[DFT-LDA] Sn-doped Pbcn HfO2 (12.5 cat.% Sn), fully relaxed Hf28Sn4O64 supercell, one special quasi-random structure (remark: not checked against measurements): short lattice constant of the pseudocubic cell = 4.874 Å, intermediate pseudo-cubic cell parameter = 5.146 Å, longest pseudocubic lattice parameter = 5.641 Å
[DD-PBE0 on HSE06 geometries] alpha-Al2O3 in R-3c, vacancy of O, charge +1, spin 1/2, about C2 symmetry, nucleus: O with 4 Al at 1.87 to 1.96 Å, 3.25 Å from the atom with the most spin, mean of 2 alike: ¹⁷O Fermi contact term = -24.4 MHz, anisotropic ¹⁷O hyperfine coupling constant b (A∥ = a + 2b) = -4.64 MHz, ¹⁷O nuclear quadrupole coupling e²Qq/h = 2.66 MHz, net unpaired spin inside the atomic Voronoi polyhedron = 0.038 electrons
[r2SCAN meta-GGA] amorphous In-Ga-Zn oxide (In:Ga:Zn = 1:1:2), O atom (bonded to 2 In and 2 Zn; 2.50 Å from the defect) at interstitial H (charge -1; as H on metal; nearest metals Zn at 1.7 Å, In at 1.9 Å, Zn at 2.3 Å, Zn at 2.9 Å and Ga at 3.1 Å) (remark: such values missed their lab check; a learned potential made the glass; usually not the lowest form at this charge; includes a lasting rearrangement of the glass): nuclear quadrupole coupling constant C_Q of ¹⁷O = -2.08 MHz, electric field gradient asymmetry parameter = 0.80
[r²SCAN-D4//PBE0-D3(BJ)] gas-phase reaction Hf(iBu)(NMe2)3 → HfH(NMe2)3 + Me2C=CH2 (remark: not checked against measurements): ΔH‡ (298 K), one step = 117.1 kJ/mol
[rev-vdW-DF2] formation of AlCl* and N(CH3)2* from Al(N(CH3)2)Cl* on the Al-terminated (110) facet of γ-phase TiAl (remark: this method missed its lab check): energy barrier for the surface reaction from the adsorbed initial state = 0.91 eV
[r2SCAN meta-GGA] polar orthorhombic (Pca21) ZrO2 with Al on 6.25% of the cation sites and W on 3.12% of the cation sites, stress-free, one quasi-random Zr29Al2WO64 cell, single domain, axis 1 the long one and 3 along the polarization as counted from fluorite (remark: not checked against measurements): effective piezoelectric coefficient d33,f of a clamped film along c = -5.97 pm/V
[PBEsol + harmonic transition-state theory on rescaled r²SCAN geometries and vibrations] one oxygen atom introduced into the amorphous W2C structure, averaged over cells, tunneling neglected (remark: not checked against measurements; an unconverged hop may be higher; for H in metallic glasses such barriers are mostly above the measured ones; a learned potential made the glass; may be off by several orders of magnitude): lg(D/(m²·s⁻¹)) at 25 °C = -47.3, lg(D/(m²·s⁻¹)) at 100 °C = -39.1, lg(D/(m²·s⁻¹)) at 400 °C = -24.6
[RPBE on r²SCAN+rVV10 geometries] one Al atom on free-standing monolayer 1H-MoS2 with Nb in place of one Mo (remark: the same calculation in r2SCAN+rVV10 missed its lab check): E_sheet + E_free atom − E_sheet+atom at the most stable site = 3.00 eV, ΔETS for atom permeation, referenced to the gas-phase atom = 2.21 eV, ΔE at the most stable site, relative to an adatom on the defect-free sheet = -2.01 eV, energy relative to an adatom on the pristine sheet at the transition state for passing through = 3.20 eV
[r²SCAN on HSE06 geometries] diamond cubic Si in Fd-3m, C on Si's site next to a vacancy of Si, charge +1, spin 1/2, about C3v symmetry, nucleus: Si with 1 C at 1.91 Å and 3 Si at 2.38 to 2.41 Å, 1.91 Å from the atom with the most spin, mean of 3 alike (remark: sensitive to the k-mesh; the isotropic part lacks core polarization): isotropic hyperfine constant a(²⁹Si) = 29.6 MHz, ²⁹Si dipolar hyperfine coupling T (A∥ = a_iso + 2T) = 0.87 MHz
[HSE06 ΔSCF on r²SCAN+rVV10 geometries] a-HfO2 functionalized with OH at 6.7 groups/nm², N atom (bonded to H, C and N) of intact adsorbed 1,2,4-triazole, surface concentration Γ = 0.84 nm⁻² (remark: not checked against measurements; one small patch, and a learned potential made the glass): core-level N 1s binding-energy shift (relative to N bonded to H, C and N in gaseous triazole) = -1.18 eV
[r²SCAN+rVV10//rev-vdW-DF2] transfer of one Cl atom from adsorbed cyclo[CH(SiCl2)CHCHCHCH] to the surface, giving cyclo[CH(SiCl)CHCHCHCH]*, on the silicon-terminated (111) facet of CoSi2 (remark: not checked against measurements): ΔE_rxn (species adsorbed separately) = 0.08 eV
[DFT-LDA] P42/nmc tetragonal Hf0.5Zr0.5O2, Cr on 12.5% of cation sites, compensating O vacancies on 3.12% of O sites, fully relaxed Hf14Zr14Cr4O62 supercell, one special quasi-random structure (remark: not checked against measurements; the tetragonal cell is distorted, and is tetragonal only on average): short lattice constant of the pseudocubic cell = 4.984 Å, intermediate pseudo-cubic cell parameter = 5.018 Å, longest pseudocubic lattice parameter = 5.066 Å
[HSE06 hybrid DFT] indium gallium zinc oxide (InGaZnO4) in #10, Zn_Ga-Zn_Ga complex, cations ordered, energetically most favourable configuration at each charge (remark: not checked against measurements): relaxation volume for q = -1, EF at the VBM = 6.0 Å^3, relaxation volume (charge state -1, electron reservoir at the CBM) = 2.3 Å^3
[RPBE + dilute-defect thermodynamics with r²SCAN vibrations] ScSi in Cmcm, interstitial Sc, in an open site, not as a dumbbell, lowest such form found (remark: not checked against measurements): lg cd at thermal equilibrium, 400 °C, stoichiometric material, cd per lattice site = -39.9, log10 ceq (per lattice site) at 400 °C, Sc-rich by 0.2 at.% = -28.5, log10 ceq (per lattice site) at 400 °C, Si-rich by 0.2 at.% = -47.5
[RPBE-D3//r²SCAN+rVV10] (3-aminopropyl)triethoxysilane adsorbed on α-cristobalite SiO2(101) with 4.9 single silanols per nm², molecularly adsorbed at 0.61 per nm² (remark: the same calculation in r2SCAN+rVV10 missed its lab check): ΔE_ads (negative means binding) = -1.50 eV
[r²SCAN + Boltzmann transport] NbS in P-6m2 (remark: this method missed its lab check): electrical resistivity due to phonon scattering at 295 K, current along a = 23.3 μΩ cm, ρc(295 K), phonon-limited = 12.9 μΩ cm, phonon-limited electrical resistivity at 295 K, averaged over directions = 18.3 μΩ cm
[ωB97M-V//ωB97X-D3(BJ)] gas-phase dissociation Mo(CO)(PMe3)⁺ → Mo(CO)⁺ + PMe3 (remark: not checked against measurements; far from the other functionals): dissociation energy D_0 = 2.35 eV
[B3LYP-D4/C-PCM] breaking of the Si–N bond of Si(OH)2-NH by a water molecule with the aid of H3PO4 in aqueous medium (silicon nitride modeled as the ring cluster Si(OH)2NH(SiH2NH)2), associative attack at 1 molar etchant, with 3 more water molecules included explicitly (remark: this method missed its lab check; ωB97M-V's Si-N barriers are far below those from measured etch rates): G(top) − G(bottom) at 25 °C for the two points that set the ωB97M-V barrier = 37.1 kJ/mol
[transition-state theory on r²SCAN-D4//PBE0-D3(BJ)] gas-phase reaction GaMe2Cl + NH3 → GaMeCl(NH2) + CH4 (remark: not checked against measurements; the barrier from the reactants' complex may be much higher): log10 of the pseudo-first-order rate constant in s⁻¹ at 100 Pa of co-reactant and 200 °C = -4.8, log10 of the pseudo-first-order rate constant in s⁻¹ at 100 Pa of co-reactant and 300 °C = -3.5, log10 of the pseudo-first-order rate constant in s⁻¹ at 100 Pa of co-reactant and 400 °C = -2.5
[rev-vdW-DF2//r²SCAN+rVV10] bare (0001) face of ruthenium, reaction HCOOH → O2CH* + H* (by O-H scission), A = 1.01 nm² per cell (remark: r2SCAN+rVV10 missed its lab check on barriers): activation barrier from the adsorbed state = 0.33 eV, TS energy relative to separated reactants = -0.50 eV
[DFT (PBEsol)] bare AlN(10-10), band of the antisymmetric deformation of CH3 bonded to Si (mixed with the antisymmetric deformation of CH3 bonded to Al and Si; 4 modes per cell) at the reacting site after the step SiMe3(NMe2) → SiMe3* + NMe2*, in-plane cell area of 0.9 nm² (remark: not checked against measurements; the product may have lower forms; rough, from few k-points): IR intensity per cell summed over both in-plane directions = 19 km/mol
[PBE0-D3(BJ)] gas-phase reaction TaMeF4 → TaF4 + Me: Ta-C bond length to the leaving ligand in the reactant = 2.119 Å, cumulative Wiberg-Mayer bond order of the leaving ligand to the remaining fragment = 0.96, reciprocal of the compliance constant of the bond that breaks = 241 N/m, Q_Bader(L), L = leaving ligand, reactant geometry = -0.36 e, De to unrelaxed fragments = 370 kJ/mol
[rev-vdW-DF2] the reaction AlBrCl2* → AlCl2* + Br* on Al-terminated Al3Ti(110) (remark: this method puts whole depositions too far uphill): ΔE_rxn (species adsorbed separately) = 0.14 eV
[ωB97M-V//ωB97X-D3(BJ)] gaseous RhOBr, name: bromooxorhodium (remark: the singlet is spin-contaminated, so the true gap is probably about twice this): ΔE_elec(singlet − triplet) = 0.27 eV
[r2SCAN meta-GGA] iridium monosilicide (IrSi) in #62, free-standing 0.63 nm thick (001) film, slab of 8 atomic layers cleaved to leave Si 0.89 Å above the underlying Ir plane on each face: electronic density of states at the Fermi energy, N(EF) = 0.349 states/(eV atom)
[HSE06 on r²SCAN+rVV10 geometries] polar orthorhombic (Pca21) ZrO2 with Ca on 3.12% of the cation sites, compensating vacancies on 1.56% of the O sites and uncompensated vacancies on 1.56% of the O sites, stress-free, one quasi-random Zr31CaO62 cell, uniform polarization reversal through the tetragonal structure (remark: not checked against measurements): activation barrier for ferroelectric switching = 36.2 meV per formula unit
[ωB97M-V/SMD//B3LYP-D4 with 12 explicit outer waters] [Mo(H2PO4)(H2O)5]²⁺ dissolved in water, octahedral, quartet, ligand bound by 1 phosphoryl O, protonated at phosphoryl O ×2; ligand, in any protonation state: phosphate: net IAO charge on the outer-sphere waters = 0.81 e
[HSE06 ΔSCF on r²SCAN+rVV10 geometries] clean monoclinic ZrO2(-111) surface, Cl atom (bonded to 2 Zr of the surface) of reacted Cl2 (split into Cl (on O) and Cl (on Zr)), surface concentration Γ = 0.75 nm⁻² (remark: its lab check passed, but had no case like this; other products may be lower): Cl 2p3/2 BE (vs. E_vac of the adsorbate-free surface, one-point calibration to experiment) = 203.25 eV
[r2SCAN meta-GGA] Ni2Al3 in #164, Ni-Al divacancy (remark: not checked against measurements; a lower path may exist): migration volume along c = -2.0 Å^3, ν* (Vineyard), ∥ c = 100 THz, modulus of the saddle-point imaginary phonon frequency for c-axis migration = 3.0 THz
[r2SCAN meta-GGA] Ag on the Si site at the (110) twin boundary in MnP-type NiSi, number of solute atoms per unit GB area = 2.94 nm⁻²: nearest-neighbor Ag-Si distance (shortest) = 2.50 Å, nearest-neighbor Ag-Ni distance (shortest) = 2.52 Å, q_Bader(Ag solute) = -0.12 e, increase in normal expansion over the pure, solute-free grain boundary = 0.07 Å
[BEEF-vdW on rev-vdW-DF2 geometries] bare Pt(111), ordered monolayer of the thiol C8H18S (R-SH → RS* + ½ H2, R = octyl), 3.75 molecules per nm², 1 per cell (remark: this kind of calculation missed its lab check; such changes were mostly too negative): change in work function after coating (Δφ) = -1.94 eV
[RPBE//rev-vdW-DF2] CN overlayer on θ-CuAl2(001) with Al termination, in-plane cell area 1.46 nm² (remark: not checked against measurements; the surface itself rearranges; may be far too high, as forms that rebuild the surface were set aside): average formation energy ΔE_form per adsorbed species at 9.6 adsorbates/nm², with gaseous CH4, NH3 and H2 as references = 3.00 eV